hydroxylated monoclinic ZrO₂ (1̄11) facet with 4.5 μ-OH groups per nm², O atom (in C12H10Co2O6; bonded to C; one of 5 alike) of reacted dicobalt hexacarbonyl tert-butylacetylene (rearranged), coverage 0.75 per nm²
functional: r2SCAN ΔSCF on r2SCAN+rVV10 geometries
remark: its lab check passed, but had no case like this; other products may be lower; less sure, as electrons probably drifted into a level that the hole pulls down
E_B(O 1s) (adsorbate-free surface E_vac = 0, calibrated to one experimental line): 538.77 eV
O 1s core-level shift with respect to the substrate line: 4.11 eV
O 1s core-level shift from the substrate line (final-state part only): 0.74 eV

bare monoclinic HfO2(001), surface Hf atom (bonded to 6 O, and to F of the adsorbate; 1.1 Å below the adsorbate-free surface's top heavy atom) beside reacted MoF6 (split into F4Mo (on Hf and O) and 2 × F (on Hf)), coverage 0.95 per nm²
functional: r2SCAN+rVV10
remark: the surface is metastable, as it has a lower form; other products may be lower
shortest Hf–O bond length: 1.99 Å
Hf-O bond length (max): 2.33 Å
surface–adsorbate Hf–F bond length: 2.20 Å

CO adsorbed on an amorphous Si₃N₄ surface carrying 4.3 F and 4.3 NH per nm², coverage 0.86 per nm², intact
functional: r2SCAN+rVV10
remark: not checked against measurements; one small patch, and a learned potential made the glass; the surface is metastable, as it has a lower form; at best metastable, as a reacted form is lower in r2SCAN+rVV10
ΔE_ads (negative means binding): -0.25 eV

(101) surface of α-cristobalite SiO₂ with 4.9 Q³ silanols/nm², band of the symmetric C-H stretch of CH3 bonded to Si (3 modes per cell) at the reacting site before the step O-SiMe3* + ZrCl4 → O-ZrCl3* + SiMe3Cl (earlier: SiMe3(NMe2) binds at O-H and loses NMe2 as HNMe2), 1.6 nm² cell
functional: r2SCAN+rVV10
remark: not checked against measurements
out-of-plane IR intensity per cell: 2.1 km/mol